Relaxed structures from a DFT study of interstitial H near the interface of orthorhombic Hf0.5Zr0.5O2(100) on amorphous Al2O3

They can include metastable forms and reference structures, such as a clean host or a free molecule. Learned potentials proposed many of the starting structures, and made any amorphous part.

A periodic cell (Al108HHf50O362Zr50, charge -1), relaxed in HSE06:
571
Lattice="11.3553 11.343 0 -11.2586 11.343 0 0 0 24.4208" pbc="T T T"
O 7.113 15.315 0.008
O -2.82 6.185 0.078
O -7.792 8.217 0.125
O 3.617 8.153 0.123
O 7.51 8.674 0.104
O 4.492 10.741 0.079
O -6.854 10.785 0.114
O -4.98 12.824 0.129
O 6.256 12.912 0.101
O -4.148 15.259 0.074
O 1.368 3.389 0.165
O 1.453 14.761 0.165
O -6.55 15.799 0.244
O -2.653 17.443 0.163
H -2.39 8.501 0.346
O 4.656 15.683 0.296
O -4.75 8.637 0.377
O 10.053 10.084 0.386
O -1.071 10.229 0.376
O -0.254 6.499 0.525
O -9.54 10.996 0.535
O 1.859 11.009 0.503
O -2.261 13.53 0.469
O 8.99 13.56 0.47
O -0.151 17.815 0.523
Zr -4.877 10.861 0.911
Zr 6.408 11.089 0.939
Zr -2.506 4.334 1.102
Zr 4.142 6.344 1.057
Zr -9.358 12.982 1.136
Zr 1.955 13.015 1.131
Zr -2.393 15.598 1.145
Zr 4.182 17.752 1.06
Zr -0.263 8.399 1.184
Zr -0.171 19.674 1.232
Hf 1.026 5.078 1.42
Hf 1.115 16.422 1.413
Hf -3.571 7.443 1.521
Hf -8.081 9.737 1.465
Hf 3.241 9.713 1.463
Hf -1.379 11.983 1.538
Hf 9.893 11.987 1.537
Hf -5.697 14.291 1.462
Hf 5.562 14.363 1.459
Hf -3.714 18.56 1.508
O 3.822 13.127 1.836
O -7.492 13.158 1.814
O -0.707 4.031 2.035
O -5.267 6.265 2.023
O 1.5 8.588 2.05
O -3.121 10.902 1.956
O 8.146 10.961 1.956
O -0.618 15.383 2.075
O 1.558 19.97 2.094
O 5.914 6.218 2.252
O -1.828 19.277 2.417
O 0.391 1.159 2.48
O 2.788 5.641 2.517
O -6.244 10.199 2.509
O 5.075 10.213 2.46
O 0.471 12.497 2.48
O 7.356 14.797 2.535
O 2.802 16.993 2.534
O -1.753 7.954 2.581
O -3.948 14.749 2.569
O -7.467 7.995 2.732
O 3.832 8.006 2.746
O 6.105 12.559 2.73
O 1.601 3.417 2.779
O -2.897 5.729 2.759
O -5.215 12.564 2.769
O 1.67 14.741 2.782
O -2.904 17.014 2.792
O -0.735 10.323 2.882
O -0.719 21.649 2.866
O 0.397 6.325 3.139
O 7.091 8.564 3.101
O 2.645 10.917 3.128
O -8.68 10.97 3.125
O 0.406 17.772 3.098
O -4.141 8.59 3.211
O -1.867 13.113 3.222
O 9.424 13.123 3.206
O -6.377 15.296 3.195
O 4.932 15.368 3.19
Zr -4.699 5.186 3.748
Zr 8.784 9.673 3.704
Zr -6.918 11.977 3.735
Zr 4.389 11.975 3.721
Zr -0.186 2.91 3.752
Zr 2.087 7.421 3.777
Zr -2.455 9.711 3.796
Zr -0.118 14.239 3.778
Zr -4.685 16.465 3.849
Zr 2.147 18.778 3.783
Hf 3.07 4.09 4.098
Hf -1.417 6.394 4.108
Hf 5.318 8.647 4.085
Hf -5.977 8.665 4.076
Hf -10.518 10.909 4.094
Hf 0.817 10.901 4.103
Hf -3.71 13.195 4.088
Hf 7.593 13.222 4.072
Hf 3.12 15.447 4.099
Hf -1.387 17.722 4.075
O -5.88 6.604 4.627
O 7.735 11.139 4.636
O -8.07 13.382 4.634
O 3.245 13.377 4.624
O -1.304 4.347 4.663
O 5.459 6.622 4.714
O 0.941 8.861 4.658
O -3.565 11.145 4.674
O -1.242 15.693 4.668
O 0.999 20.219 4.662
O 0.142 1.3 5.114
O 2.428 5.833 5.126
O -6.615 10.399 5.135
O 4.701 10.396 5.119
O 0.211 12.631 5.123
O 6.977 14.936 5.144
O 2.456 17.18 5.121
O -2.041 19.458 5.086
O -2.083 8.13 5.168
O -4.32 14.888 5.191
O 1.317 3.559 5.406
O -3.207 5.865 5.355
O -7.742 8.13 5.38
O 3.56 8.129 5.39
O 10.376 10.382 5.444
O -5.448 12.644 5.411
O 5.863 12.66 5.379
O 1.365 14.9 5.405
O -3.161 17.181 5.38
O -0.927 10.383 5.451
O -0.164 6.59 5.832
O -4.708 8.861 5.833
O 6.634 8.873 5.799
O -9.214 11.106 5.833
O 2.106 11.101 5.838
O -2.397 13.397 5.839
O 8.878 13.397 5.825
O 4.369 15.647 5.842
O -6.903 15.651 5.833
O -0.131 17.93 5.811
Zr -2.573 4.11 6.387
Zr 4.229 6.368 6.403
Zr -0.292 8.642 6.427
Zr -4.803 10.904 6.411
Zr 6.516 10.914 6.382
Zr -9.309 13.14 6.394
Zr 2.008 13.143 6.398
Zr -2.509 15.44 6.412
Zr 4.281 17.711 6.384
Zr -0.25 19.986 6.399
Hf 0.968 5.144 6.725
Hf -3.534 7.44 6.718
Hf -8.048 9.706 6.74
Hf 3.27 9.702 6.744
Hf -1.278 11.978 6.734
Hf 10.022 11.978 6.713
Hf 5.542 14.24 6.727
Hf 1.014 16.5 6.718
Hf -3.496 18.773 6.709
Hf -5.767 14.227 6.751
O -5.23 6.272 7.232
O -0.736 4.004 7.303
O 6.081 6.276 7.263
O 1.542 8.609 7.316
O -2.99 10.841 7.333
O 8.313 10.843 7.318
O -7.484 13.082 7.317
O 3.833 13.08 7.307
O -0.676 15.347 7.312
O 1.581 19.95 7.305
O 0.45 1.128 7.722
O 2.735 5.675 7.711
O 0.51 12.474 7.728
O 7.307 14.775 7.738
O 2.785 17.033 7.696
O -1.769 7.965 7.795
O -6.262 10.218 7.813
O 5.056 10.218 7.796
O -3.994 14.765 7.763
O -1.733 19.307 7.761
O -2.858 5.691 7.978
O -7.406 7.97 8.002
O 3.903 7.965 8.01
O -0.656 10.218 8.041
O 6.192 12.512 8.038
O -2.806 17.026 7.991
O -0.615 21.559 8.034
O 1.607 3.404 8.058
O -5.119 12.506 8.059
O 1.666 14.75 8.054
O 0.392 6.304 8.46
O -4.13 8.531 8.463
O 7.175 8.53 8.453
O -8.615 10.827 8.5
O 2.701 10.827 8.502
O -1.845 13.126 8.492
O 9.455 13.124 8.48
O -6.352 15.341 8.495
O 4.957 15.342 8.485
O 0.438 17.651 8.451
Zr -0.2 2.873 9.04
Zr -4.675 5.169 8.999
Zr 2.13 7.387 9.012
Zr 4.446 11.935 9.043
Zr -0.139 14.218 9.047
Zr -4.625 16.509 9.013
Zr 2.18 18.734 9.001
Zr -2.452 9.72 9.092
Zr 8.851 9.719 9.076
Zr -6.871 11.933 9.055
Hf -10.479 10.821 9.293
Hf 0.839 10.818 9.299
Hf 3.104 4.009 9.368
Hf -1.416 6.4 9.354
Hf -5.918 8.585 9.406
Hf 5.394 8.581 9.406
Hf -3.646 13.199 9.426
Hf 7.659 13.199 9.41
Hf 3.16 15.352 9.363
Hf -1.366 17.742 9.351
O -5.918 6.544 9.824
O 5.391 6.544 9.837
O 0.951 8.817 9.931
O 0.998 20.162 9.925
O -1.225 4.375 10.001
O -3.577 11.18 9.993
O 7.726 11.178 9.98
O -8.05 13.322 9.954
O 3.263 13.321 9.951
O -1.168 15.72 10.007
O 2.468 5.738 10.244
O 2.517 17.083 10.231
O 0.21 1.2 10.293
O 0.263 12.541 10.294
O -4.215 14.941 10.346
O 7.099 14.945 10.323
O -1.997 8.124 10.429
O -1.948 19.467 10.415
O -3.231 5.894 10.541
O -6.555 10.342 10.521
O 4.755 10.34 10.511
O -3.179 17.233 10.548
O -0.985 10.439 10.638
O 10.319 10.44 10.633
O 1.316 3.488 10.723
O -7.769 8.069 10.665
O 3.539 8.065 10.67
O -5.509 12.698 10.732
O 5.799 12.7 10.722
O 1.367 14.83 10.72
O -4.518 8.906 11.013
O 6.792 8.902 11.009
O -0.172 6.62 11.178
O -9.186 10.932 11.201
O 2.124 10.931 11.199
O -2.356 13.373 11.172
O 8.949 13.373 11.162
O -6.883 15.584 11.238
O 4.423 15.584 11.234
O -0.127 17.965 11.179
Zr -9.383 12.907 11.529
Zr 1.926 12.906 11.526
Zr -2.68 4.163 11.646
Zr 4.11 6.28 11.64
Zr 4.153 17.627 11.634
Zr -0.189 20.106 11.647
Zr -0.239 8.76 11.653
Zr -4.786 10.865 11.709
Zr 6.522 10.864 11.699
Zr -2.629 15.507 11.656
Hf 0.801 5.06 11.89
Hf 0.844 16.4 11.889
Hf -3.43 7.419 11.961
Hf -3.376 18.764 11.962
Hf -7.91 9.544 12.122
Hf 3.397 9.542 12.119
Hf -1.247 11.957 12.182
Hf 10.059 11.961 12.172
Hf -5.934 14.076 12.238
Hf 5.363 14.071 12.233
O -5.404 6.849 12.338
O 5.911 6.842 12.343
O -0.853 4.133 12.658
O 2.357 5.927 12.734
O -2.861 10.683 12.717
O 8.445 10.689 12.71
O -0.807 15.471 12.664
O 2.398 17.282 12.722
O 1.511 8.537 12.794
O -7.849 13.324 12.77
O 3.454 13.319 12.774
O 1.557 19.889 12.793
O 0.384 1.649 12.926
O 0.438 12.991 12.925
O -4.154 14.723 12.971
O 7.143 14.72 12.955
O -2.998 5.705 13.093
O -1.627 8.083 13.127
O -0.181 10.355 13.114
O -2.94 17.053 13.101
O -1.576 19.435 13.127
O -0.137 21.703 13.114
O -6.096 9.791 13.196
O 5.208 9.79 13.185
O 6.148 12.25 13.216
O -5.158 12.251 13.226
O -7.49 7.708 13.43
O 3.822 7.703 13.435
O -3.915 8.25 13.834
O 7.394 8.264 13.826
O -1.881 1.979 13.901
Al -0.343 2.987 13.945
O 1.368 3.869 13.923
Al -5.679 7.807 13.893
Al 5.636 7.801 13.89
O -8.428 10.441 13.911
O 2.875 10.434 13.91
O -1.822 13.313 13.91
Al -0.288 14.326 13.949
O 1.411 15.229 13.904
Al 2.16 18.508 14.048
Al 2.116 7.16 14.051
Al -2.63 9.501 14.082
Al 8.681 9.512 14.075
O -6.847 15.138 14.148
O 4.451 15.136 14.146
Al 2.888 2.897 14.202
Al 1.205 9.909 14.199
Al 2.924 14.247 14.196
Al 1.254 21.26 14.196
Al -3.333 14.063 14.365
Al 7.961 14.068 14.354
O 0.315 6.372 14.468
O 0.358 17.721 14.472
Al -3.627 5.744 14.744
Al -1.128 7.351 14.738
Al -1.081 18.704 14.738
O -5.382 6.078 14.785
O 5.939 6.074 14.795
Al 6.449 11.662 14.842
Al -3.567 17.071 14.751
Al -4.856 11.661 14.851
Al -7.089 9.945 15.023
Al 4.217 9.934 15.015
Al 4.479 5.173 15.207
Al 4.517 16.519 15.199
O 1.59 8.42 15.292
O -3.526 10.538 15.266
O 7.785 10.545 15.264
O 2.804 17.164 15.344
O 1.639 19.772 15.292
O -3.217 4.137 15.407
Al 0.967 4.965 15.404
O 2.763 5.816 15.356
O -1.266 9.046 15.394
O -3.145 15.472 15.422
Al 1.014 16.312 15.404
O -1.218 20.401 15.399
O -6.039 8.517 15.501
O 5.281 8.515 15.492
O -4.242 13.139 15.499
O 7.056 13.142 15.492
O -0.504 3.874 15.587
O -10.518 10.975 15.642
O 0.778 10.966 15.64
O -8.899 13.43 15.566
O 2.348 13.455 15.553
O -0.446 15.206 15.596
O -2.384 6.594 15.729
O -2.339 17.95 15.73
O -6.228 11.304 15.832
O 5.065 11.309 15.808
O -8.065 9.936 16.543
O 3.248 9.914 16.538
Al -9.566 12.223 16.527
Al 1.68 12.249 16.516
Al -0.293 9.956 16.585
Al -0.232 21.307 16.586
Al -1.942 3.988 16.651
Al -1.878 15.3 16.677
O 4.485 16.232 16.95
O 4.448 4.893 16.96
Al -5.195 8.133 17.012
Al 6.131 8.138 16.998
Al 2.206 8.628 16.956
Al -3.099 10.287 16.96
Al 8.224 10.295 16.956
Al 2.262 19.979 16.955
O 1.171 5.224 17.223
Al -3.922 13.314 17.197
Al 7.388 13.32 17.188
O 1.219 16.582 17.221
O -2.216 2.322 17.272
O -3.456 8.614 17.323
O 7.864 8.621 17.326
O -2.176 13.646 17.313
O -4.662 6.445 17.419
O -1.498 10.881 17.435
O 9.824 10.903 17.438
O -4.604 17.792 17.433
Al 2.922 5.649 17.489
Al -6.946 10.964 17.529
Al 4.337 10.991 17.495
Al 2.972 17.009 17.491
Al -2.758 6.873 17.687
Al -2.696 18.214 17.667
O 0.497 1.365 17.764
O 3.078 7.369 17.785
O 0.71 9.156 17.809
O -3.971 11.618 17.756
O 7.361 11.627 17.752
O 2.833 11.98 17.84
O 0.495 12.709 17.767
O 3.149 18.727 17.771
O 0.769 20.514 17.812
O 5.352 9.4 17.929
O -8.434 11.974 17.88
O -4.811 14.558 17.876
O 6.498 14.558 17.877
Al -5.314 16.19 17.917
Al 5.984 16.191 17.9
O -2.325 5.071 17.983
O -5.959 9.392 17.96
O -2.259 16.415 17.988
Al -1.176 1.2 18.197
O -0.977 7.138 18.251
Al -1.168 12.499 18.274
O -0.931 18.502 18.254
Al 0.214 5.841 18.594
Al 0.264 17.209 18.588
O 5.109 11.625 18.997
O -6.181 11.56 19.072
Al -9.594 12.415 19.194
Al 1.694 12.441 19.166
O 3.1 5.327 19.312
Al 0.017 8.324 19.298
O 3.156 16.695 19.303
Al 0.092 19.684 19.309
O 1.2 6.989 19.497
Al -4.332 11.428 19.481
Al 6.943 11.428 19.463
O 1.267 18.354 19.473
Al 5.001 9.197 19.612
O -0.457 4.702 19.748
O -3.312 6.812 19.695
Al -6.27 9.22 19.669
O 1.73 14.198 19.737
O -5.402 16.259 19.684
O 5.904 16.27 19.661
O -3.282 18.14 19.726
O -1.118 2.086 19.771
O 1.68 2.825 19.767
Al 3.044 7.235 19.763
O 3.226 9.191 19.836
O -1.048 13.491 19.791
O -0.401 16.1 19.777
Al 3.113 18.596 19.776
Al -2.266 5.125 19.948
O -6.3 7.466 19.874
O 4.983 7.457 19.878
O -8.066 9.202 19.858
O -10.765 11.184 19.997
O 0.54 11.198 19.966
O -2.419 11.546 19.951
O 8.807 11.494 20.041
Al -2.214 16.485 19.962
O -1.51 8.91 20.129
O -1.431 20.241 20.141
Al 3.108 15.229 20.242
O -3.193 3.684 20.304
Al 3.063 3.858 20.258
Al -4.977 6.441 20.336
O 6.847 12.959 20.339
O -6.797 14.147 20.349
O 4.491 14.166 20.297
O -3.139 15.05 20.328
Al 0.075 3.181 20.41
Al 6.303 6.438 20.354
O -4.773 9.969 20.377
O 6.407 10.002 20.358
Al 4.497 12.414 20.438
O -4.421 12.96 20.36
Al 0.148 14.572 20.412
Al 6.318 14.704 20.448
O -8.48 11.879 20.536
O 2.814 11.888 20.493
Al -6.793 12.39 20.486
Al -4.975 14.705 20.505
Al -1.025 10.58 20.644
Al -2.639 13.335 20.641
Al 8.635 13.299 20.634
Al 2.067 10.246 20.724
Al 10.249 10.588 20.668
Al -9.244 10.231 20.764
O 0.819 8.958 20.93
O 0.864 20.283 20.975
Al -2.357 19.038 21.149
Al -2.42 7.68 21.173
O -1.949 5.978 21.529
O -1.943 17.336 21.571
O 3.004 7.182 21.822
O 3.035 18.526 21.786
O 2.58 15.649 21.937
O 2.533 4.273 21.951
O -4.717 6.193 22.029
O 7.724 8.69 22.04
O -6.207 11.586 21.987
O 5.043 11.625 21.96
O 0.196 2.777 22.128
Al -4.923 10.194 22.14
Al 6.309 10.276 22.11
O 0.281 14.144 22.118
O -4.853 17.566 22.089
O -3.579 8.62 22.232
O -5.008 14.819 22.315
O 6.221 14.785 22.261
Al 0.367 8.08 22.37
O -6.083 8.861 22.412
O -8.549 10.101 22.437
O 2.776 10.103 22.408
O -0.975 10.605 22.394
O 10.28 10.56 22.417
O -2.503 13.383 22.409
O 8.775 13.414 22.399
Al 0.31 19.458 22.415
O 0.492 6.319 22.458
O 0.505 17.699 22.453
O 5.285 8.869 22.554
Al 2.144 5.872 22.663
O -1.351 8.001 22.745
Al 2.171 17.252 22.657
Al -7.755 8.538 22.813
Al 3.582 8.556 22.822
Al 1.779 2.965 22.923
Al 1.856 14.339 22.922
O -1.406 19.33 22.896
Al -4.916 7.686 23.138
Al 6.579 7.754 23.117
Al -7.606 11.47 23.105
Al 3.69 11.482 23.115
Al -1.263 6.03 23.258
Al 5.968 16.23 23.337
Al -1.204 17.352 23.299
Al -1.147 2.502 23.43
Al -2.278 9.568 23.369
Al 8.832 9.575 23.408
O 7.416 10.854 23.387
O -8.529 12.932 23.389
O 2.793 12.954 23.384
Al -3.936 13.781 23.443
Al -1.049 13.833 23.412
Al 7.336 13.826 23.406
Al -5.199 16.285 23.429
O -3.791 10.717 23.459
O -1.308 4.269 23.772
O 0.832 8.954 23.795
Al 0.35 10.739 23.798
O -1.223 15.579 23.782
O 0.827 20.286 23.842
Al 0.269 22.028 23.829
O -5.992 6.488 23.883
O -0.203 1.108 24.228
O -0.045 12.507 24.217
O 5.92 6.655 24.341
O 2.406 5.814 24.391
O 2.437 17.183 24.385
